DFT results

- Ti2Zr2SiGe (space group Amm2), 1 + 1 superlattice: PBEsol average volume per atom 17.6 Å^3/atom
- Cd1 Hg1 S2 Se2 Zn2 (space group P3m1), 3/3 superlattice: LDA average volume per atom 23.1 Å^3/atom
- CdHgZn2S4 (space group P3m1), 1 + 1 superlattice: LDA (VWN) conduction-band effective mass 0.09 mₑ
- NaLiTe (space group P4/nmm): SCAN (remark: doubtful: it includes the strain energy of another functional's geometry) formation energy -1.14 eV per atom
- As2 Sc2 Se2 Zr1 (space group Pmmm): MACE-MPA-0 (machine-learned potential) formation energy -1.23 eV per atom
- Co2Pd2BiSbAs2 (space group Pmm2), 1 + 1 superlattice: r2SCAN formation energy -0.11 eV per atom
- Cd1 Se1 Si1 Te2, 2D form, bilayer, 180° twist, Te on top of Se: LDA (remark: doubtful) electronic density of states near the Fermi level (within about 0.2 eV) 0.390 states/eV per atom
- TiReS2TeSe (space group P3m1), 1 + 1 superlattice: r²SCAN+rVV10 electronic density of states near the Fermi level (within about 0.4 eV) 0.671 states/eV per atom